First-principles data

Calculations on the bond-breaking step IrH(CO)4* → Ir(CO)4* + hydrogen adatom on iridium (111) with a preadsorbed NH density of 5.8 nm⁻² (surface cell area 1.03 nm²) with RPBE//rev-vdW-DF2 (remark: the layer rearranges into a higher form than its reference, and a lower one may exist; an adsorbed state may be short-lived) yield a barrier height from the adsorbed reactant to the transition state of 0.11 eV.
Calculations on Rh(acac)(CO)2* → Rh(acac)(CO)* + CO* on Rh(111) with 15.9 Zn per nm² preadsorbed (1.57 nm² cell, acac: acetylacetonate) with optB88-vdW//rev-vdW-DF2 (remark: the same calculation in rev-vdW-DF2 missed its lab check on clean surfaces' barriers) yield a barrier height from the adsorbed reactant to the transition state of 0.79 eV and a saddle-point energy with respect to the gaseous reactant of -0.28 eV.